Computed values

1. rutile GeO<sub>2</sub> (P4<sub>2</sub>/mnm), missing germanium atom (v<sub>Ge</sub>), charge -2, spin 1, about Ci symmetry, nucleus: Ge with 6 O at 1.85 to 1.90 Å, 1.9 Å from the atom with the most spin, mean of 2 alike: DD-PBE0 on HSE06 geometries ⁷³Ge NQCC (eQV_zz/h) 14.1 MHz, spin density integrated over the atom's Voronoi cell -0.008 electrons